First-principles data

[r2SCAN+U] AgCuNiF₆ (P1̄): convex hull distance ΔE_hull = 25 meV/atom, ρ_calc = 5.05 g/cm3